## h-BN (P63/mmc), Be on B's site next to a vacancy of N, at the measured lattice, charge -1, spin 1/2, about C2v symmetry
PBEsol on HSE06 geometries results
total spin population on the B atoms: 0.78 electrons
total spin population on the Be atoms: 0.09 electrons
total spin population on the N atoms: 0.14 electrons